First-principles data

Crystal & Symmetry & System & Functional & Work function Φ [eV] \\
\hline
Mn3FeB4 (1 0 0) & No. 6 & top layer a half-occupied layer of MnB, then FeB & r²SCAN & 4.64 \\